Simulation summary

rutile tin dioxide, Co(Sn) defect, charge -1, spin 2, about D2h symmetry, nucleus: Sn with 6 O at 2.06 to 2.07 Å, 5.86 Å from the atom with the most spin, mean of 4 alike | HSE06 hybrid DFT (remark: the isotropic part lacks core polarization) | ¹¹⁹Sn isotropic hyperfine parameter: 1.17 MHz | A_dip(¹¹⁹Sn) (A∥ = A_iso + 2A_dip): -0.13 MHz
monoclinic hafnium oxide, Sn(Hf)–N(i), charge +2, spin 1/2, about C1 symmetry, nucleus: Sn with 6 O at 2.03 to 2.29 Å, part of the defect, 3.3 Å from the atom with the most spin | DD-PBE0 on HSE06 geometries (remark: the isotropic part lacks core polarization) | ¹¹⁹Sn isotropic hyperfine parameter: -45.1 MHz | A_dip(¹¹⁹Sn) (A∥ = A_iso + 2A_dip): -5.05 MHz